At the r²SCAN+rVV10 level, the (10-12) surface of Au3Sn2Sb (P63/mmc) (remark: perhaps lowered by a distortion) shows a surface energy per unit area of 0.73 J m⁻².
At the DFT-r2SCAN level, VB3 (R-3m) shows a shear modulus of 161 GPa and a tensile modulus of 392 GPa.
At the DFT-r2SCAN level, CaYB3O7 (Cmm2) (temperature: 300) shows a largest eigenvalue of κ_lat (r2SCAN, phonon BTE, T = 300 K) of 12.79 W/(m K), a direction-averaged phonon thermal conductivity of the isotopically pure crystal at 300 K from the Boltzmann transport equation with r2SCAN of 12.04 W/(m K), a 4ph scattering rate Γ_4ph normalised by the total rate for heat-carrying modes at 300 K (BTE with r2SCAN force constants) of 2.8 %, a mean free path above which phonons carry half of the heat at 300 K (Boltzmann transport, r²SCAN) of 74.9 nm, a r2SCAN phonon thermal conductivity in the a direction at 300 K from Boltzmann transport theory of 12.37 W/(m K) and a κ_L along b at 300 K (r2SCAN, phonon BTE) of 10.68 W/(m K).
According to DFT-r2SCAN, LuYNiRh (F-43m) has a heat of formation of -0.63 eV atom⁻¹.
According to DFT-r2SCAN, the (10-11) face of Ca2Mg2Zn15 (R-3m) has a surface energy per unit area of 1.02 J m⁻².
At the Boltzmann equation in r²SCAN level, Ca2Mg2AlON3 (P3m1) (temperature: 300, grain: 20) shows a r2SCAN BTE lattice thermal conductivity at 300 K, averaged over x, y and z of 12.18 W/(m K), a κ_lat along the lowest-conductivity axis (T = 300 K, BTE, r²SCAN) of 7.23 W/(m K), a max-to-min anisotropy ratio of the phonon thermal conductivity at 300 K from r²SCAN BTE calculations of 2.03, a mean relative phonon linewidth at 300 K (BTE, r2SCAN) of 1.44 %, an off-diagonal share of the lattice thermal conductivity at 300 K from r2SCAN Boltzmann transport of 2.75 % and an isotropically averaged lattice contribution to the thermal conductivity for a crystallite size of 20 nm at 300 K (DFT, r2SCAN) of 5.6 W/(m K).
According to DFT-r2SCAN, CoMn2N3 (Imm2) has a bulk elastic modulus of 159 GPa.
At the r²SCAN+rVV10 level, KNaAl2Sb8 (Pmn21) shows a shear modulus of 17 GPa and a tensile modulus of 42 GPa.
At the r²SCAN+rVV10 level, the (1 0 1) face of K2MnV2O7 (C2/c) shows a surface energy per unit area of 0.65 J m⁻².
At the DFT-r2SCAN level, Ti2WRe5 (R-3m) shows a net spin moment of 0.00 μB/atom.
According to HSE06 with spin-orbit coupling where it matters, at 300 K, ordered GeSe0.5S0.5 (P21/m) (carriers: electrons) has a m*_DOS,e (HSE06) of 0.24 m_e.
At the DFT-r2SCAN level, LiBe11NbO13 (P3m1) shows a volume of 7.3 Å3/atom.
According to DFT-r2SCAN, the (100) surface of MgHf2ZrN4 (I4/mmm) has a surface energy per unit area of 1.61 J m⁻².
At the AMSET without the carriers' screening of phonons (r²SCAN's bands fitted to HSE06's, with spin-orbit coupling) level, CuGaCl4 (P-42c) (temperature: 300, bands: hse06, carriers: electrons, doping: 19) shows a μ_n at 300 K from AMSET of 21 cm² V⁻¹ s⁻¹, an AMSET electron mobility along the second-best axis at 300 K of 21 cm² V⁻¹ s⁻¹, a ratio of POP to total scattering rate for electrons in the pristine crystal at T = 300 K of 96 %, a 1/τ_POP (electrons, pure crystal, 300 K) of 162.2 per ps, an AMSET-calculated mobility at 300 K for an electron concentration of 10¹⁹ cm⁻³ of 15 cm² V⁻¹ s⁻¹ and an electrical conductivity at an electron concentration of 10¹⁹ cm⁻³ and 300 K (AMSET) of 24 S/cm.
According to DFT-r2SCAN, TlPb2InSe4 (Cmmm) has a bulk elastic modulus of 48 GPa.
According to DFT-r2SCAN, V2Mo6MnFe (R3m) has a heat of formation of 0.01 eV atom⁻¹.